DFT results

* HfNiGe (P-6m2): LAK (remark: doubtful: it includes the strain energy of another functional's geometry) ΔEf -0.6 eV/atom
* Zn2CrWN4 (P3m1), 2 + 2 superlattice: SOGGA volume per atom 10 Å³ per atom
* LuNiAl2 (Cmcm): PBEsol+DMFT long-time d-shell moment in the paramagnet (maximum over sites) 0.014 μB, max. d-shell μ_inst 0.980 μB, mass enhancement m*/m 1.044
* B1 InAs: DFT (r2SCAN) compression modulus 72 GPa; vs measured: bulk modulus 40.6 GPa (rock-salt, high-pressure phase, extrapolated to zero pressure, EDXD)
* alpha-MoB2 (P6/mmm): hybrid DFT (HSE06) density of states within about 0.4 eV of the Fermi energy 0.395 states/eV per atom
* Hf4V (C2/m): DFT (r2SCAN) ΔEf 0.1 eV/atom
* CrAs2 (P6_3/mmc): DFT (LDA) ΔEf 0.0 eV/atom
* RuC2 (Pmmn): DFT (PBEsol) ΔEf 0.5 eV/atom
* TiNbCo2Cu2 (P-3m1): DFT (r2SCAN) density 8.387 g/cm³, average nearest-neighbor distance 2.529 Å, a 4.134 Å, cell length c 5.160 Å, average distance between Co and its 11 nearest neighbours 2.650 Å
* WRh2 (Cmcm): DFT (PBEsol) volume per atom 14 Å³ per atom
* NaCuMnSe2 (P3m1): hybrid DFT (HSE06) density 4.621 g/cm³, average nearest-neighbor distance 2.607 Å, a 4.150 Å, cell length c 7.213 Å, average distance between Se and its 4 nearest neighbours 2.561 Å
* MgAu2Al (P6_3/mmc): DFT (PBEsol) volume per atom 18 Å³ per atom
* PrSCl (P4/nmm): DFT (PBEsol) volume per atom 22 Å³ per atom
* Co2PtAl3 (P4/mmm): DFT (PBEsol) single-crystal elastic constant C33 259.6 GPa, single-crystal elastic constant C44 118.3 GPa, largest normal-mode wavenumber at the simulation cell's Brillouin-zone center 385.8 1/cm, Voigt-Reuss-Hill Poisson ratio ν_VRH 0.277, longitudinal sound velocity vl (polycrystalline) 6.154 km s⁻¹, transverse wave speed cT in a polycrystalline solid 3.418 km s⁻¹
* TaMnO2F4 (P4/mmm), superlattice with 1/1 periodicity: DFT (LDA) calculated band-gap energy 0.0 eV
* Mn2FeGa (P4/mmm): RPA@PBEsol (remark: doubtful: it includes the strain energy of another functional's geometry) ΔEf -0.1 eV/atom
* Fe2TiSi (Fm-3m): PET-OMat-S+D3(BJ) (machine-learned potential) ΔEf -0.8 eV/atom
* LaSF (P4/nmm): WC calculated band-gap energy 1.3 eV; vs measured: optical gap 3.0 eV (tetragonal, PbFCl type, diffuse reflectance)
* RbZnAs (P6_3/mmc): DFT (r2SCAN) harmonic mean of the directional hole effective masses 0.130 mₑ, VRH shear modulus G 25.08 GPa, Hill-averaged Young's modulus 60.93 GPa, single-crystal elastic constant C11 100.1 GPa, single-crystal elastic constant C12 27.65 GPa, single-crystal elastic constant C13 9.70 GPa
* ZnHg2SSe2 (Cmc2_1): Stillinger-Weber (force field) volume per atom 25 Å³ per atom
* AgCu3Au3In (P-6m2), superlattice with 1/1 periodicity: PET-MAD-S 1.6 (machine-learned potential) compression modulus 112 GPa
* Rb2ZrI6 (Fm-3m): r2SCAN0 calculated band-gap energy 3.6 eV
* ordered Zr0.5Ti0.5Pd2 (Cmmm): TM density of states within about 0.4 eV of the Fermi energy 0.623 states/eV per atom
* Ni3Pd3Cd2 (P-6m2), superlattice with 1/1 periodicity: HSE03 density of states within about 0.4 eV of the Fermi energy 0.252 states/eV per atom, spin polarisation in the vicinity of the Fermi level -7.40 %, maximum site-projected spin moment 0.995 μB
* K4ZnCdPbSn (Cm): DFT (LDA) (remark: doubtful: the gap is so narrow that the bands may be crossed or inverted) calculated band-gap energy 0.1 eV
* AgPN2 (I-42d): rSCAN (remark: doubtful: it includes the strain energy of another functional's geometry) ΔEf -0.1 eV/atom
* Ni3HgAlGa (Pmmm), superlattice with 1/1 periodicity: DFT (PBEsol) ΔEf -0.4 eV/atom
* Sc2SeSF2 (P4mm), superlattice with 1/1 periodicity: WC calculated band-gap energy 0.5 eV
* YLu (P-6m2), superlattice with 1/1 periodicity: r2SCAN+SOC density of states within about 0.4 eV of the Fermi energy 1.551 states/eV per atom
* MoCo4Pt (F-43m): DFT (r2SCAN) (remark: doubtful) ΔEf 0.0 eV/atom
* ordered Al0.5In0.5Se (Pmmm), superlattice with 3/3 periodicity: hybrid DFT (HSE06) ΔEf -0.5 eV/atom
* Mn3Fe3Co2 (Pmm2), superlattice with 1/1 periodicity: DFT (PBEsol) average distance between Fe and its 12 nearest neighbours 2.413 Å